Computed values

Task: estimate the r2SCAN+SOC result for Hf2Mo2SSe5Te2 in Pm (remark: doubtful: it includes the strain energy of another functional's geometry).
Answer: excess enthalpy over a mechanical mixture of Pm Mo4SSe5Te2 and Pm Hf4SSe5Te2 87.23 meV/atom

Q: What does DFT (LDA) give for Hf3MoSSe5Te2 in Pm (remark: doubtful: it includes the strain energy of another functional's geometry)?
A: The excess enthalpy over a mechanical mixture of Pm Mo4SSe5Te2 and Pm Hf4SSe5Te2 is 17.31 meV/atom.